DFT results

crystal & symmetry & system & method & remark & result \\
\hline
ordered PbS0.75Se0.25 & #10 & neutral S vacancy (site 1 of 3), 32-atom simulation cell, with respect to the elemental phases & SCAN+rVV10 & doubtful: it includes the strain energy of another functional's geometry & E_form 2.32 eV \\
Ti3Sn5O16 & #5 & - & HSE06 & - & atomic volume 11.2 Å³ per atom \\
Pt2AgZn2 & - & thin (100)-oriented layer, thickness ≈ 7 Å, indices referred to the ordered cell & PBEsol & - & lattice parameter a 2.823 Å; unit cell dimension b 7.339 Å; average nearest-neighbor distance 2.584 Å; vertical distance between the top and bottom atoms 5.846 Å \\
ZrCoSi & Pnma & (001) surface, 10.6 Å film & PBEsol & - & work function φ 3.54 eV \\